DFT results

With r²SCAN, we obtain for LiAuIn4 intermetallic (space group I422, #97) a ρ of 8.44 g/cm3, a signed distance to the hull of all other phases (positive above) of 69 meV atom⁻¹, a cohesive energy (E_coh) of 2.65 eV/atom and a density of states at the Fermi level of 0.37 per eV per atom.
With r²SCAN, we obtain for K4BaBi2 intermetallic (space group Pmm2, #25) a ρ of 3.81 g/cm3 and a cohesive energy (E_coh) of 2.09 eV/atom.
With r2SCAN+rVV10, we obtain for LuHf2Ru3Si3 (space group Ama2) a ρ of 10.81 g/cm3, a signed distance to the hull of all other phases (positive above) of 13 meV atom⁻¹, a cohesive energy (E_coh) of 6.80 eV/atom and a density of states at the Fermi level of 0.26 per eV per atom.
With r2SCAN+rVV10, we obtain for mercury indium antimonide (HgInSb) (space group P63/mmc, #194) a ρ of 8.85 g/cm3, a signed distance to the hull of all other phases (positive above) of 245 meV atom⁻¹, a cohesive energy (E_coh) of 1.95 eV/atom and a density of states at the Fermi level of 0.211 per eV per atom.
Calculations on ScCuZnGa intermetallic (space group F-43m, #216) with r²SCAN yield a ρ of 6.70 g/cm3, a signed distance to the hull of all other phases (positive above) of 120 meV atom⁻¹, a cohesive energy (E_coh) of 3.41 eV/atom and a density of states at the Fermi level of 0.27 per eV per atom.
With r2SCAN+rVV10, we obtain for bismuth rhenium oxide (Bi4Re2O13) (space group P1, #1) a ρ of 7.47 g/cm3, a signed distance to the hull of all other phases (positive above) of 79 meV atom⁻¹ and a cohesive energy (E_coh) of 4.83 eV/atom.
Calculations on lead fluoride (PbF2) (space group P-62m, #189) with r²SCAN yield a ρ of 8.75 g/cm3, a signed distance to the hull of all other phases (positive above) of 19 meV atom⁻¹ and a cohesive energy (E_coh) of 4.06 eV/atom. When PbF2 (PbCl2 type, Pnma) is measured, the cohesive energy is 244.2 kcal/mol. When PbF2 (phase not stated) is measured, the density is 8.24 g/cm³ (293 K, one of two values).
Calculations on KScO2 (space group R-3m) with r²SCAN yield a ρ of 3.53 g/cm3, a signed distance to the hull of all other phases (positive above) of -108 meV atom⁻¹ and a cohesive energy (E_coh) of 5.66 eV/atom. As measured, it has a density of 3.46 g/cm³ (α-NaFeO2 type, powder).
With r2SCAN+rVV10, we obtain for cesium platinum selenide (Cs2PtSe2) (space group Immm, #71) a ρ of 6.52 g/cm3, a signed distance to the hull of all other phases (positive above) of -72 meV atom⁻¹ and a cohesive energy (E_coh) of 3.70 eV/atom.
With r2SCAN+rVV10, we obtain for ZnCl2 (space group I-42d) a ρ of 3.14 g/cm3, a signed distance to the hull of all other phases (positive above) of -737 meV atom⁻¹ and a cohesive energy (E_coh) of 2.86 eV/atom. Measurements on it find a density of 2.91 g/cm³ (α). Measurements on ZnCl2 (phase not stated) find a cohesive energy of 789.14 kJ/mol (atomisation enthalpy at 298 K).
With r2SCAN+rVV10, we obtain for (H3O)Cl (space group R3m) a ρ of 1.67 g/cm3, a signed distance to the hull of all other phases (positive above) of -32 meV atom⁻¹ and a cohesive energy (E_coh) of 3.20 eV/atom.
Calculations on LaZn2Sn2 intermetallic (space group I4/mmm, #139) with GGA-PBEsol yield a ρ of 7.39 g/cm3 and a density of states at the Fermi level of 0.27 per eV per atom.
With r²SCAN, we obtain for radium iridium hydride (Ra2IrH4) (space group I4/mmm, #139) a ρ of 7.84 g/cm3, a signed distance to the hull of all other phases (positive above) of -20 meV atom⁻¹, a cohesive energy (E_coh) of 3.34 eV/atom and a density of states at the Fermi level of 0.25 per eV per atom.
Calculations on InGa3AsP3 (space group Amm2, #38) with r2SCAN+rVV10 yield a ρ of 4.64 g/cm3, a signed distance to the hull of all other phases (positive above) of 62 meV atom⁻¹ and a cohesive energy (E_coh) of 3.59 eV/atom.
With r²SCAN, we obtain for Ca2LaH7 (space group P3m1) a ρ of 3.00 g/cm3 and a cohesive energy (E_coh) of 3.10 eV/atom.
With r2SCAN+rVV10, we obtain for PtBi2 (space group Fm-3m) a ρ of 13.07 g/cm3, a signed distance to the hull of all other phases (positive above) of 70 meV atom⁻¹, a cohesive energy (E_coh) of 3.94 eV/atom and a density of states at the Fermi level of 0.36 per eV per atom. Experimentally, PtBi2 (pyrite, Pa-3) has a density of 13.526 g/cm³ (298 K).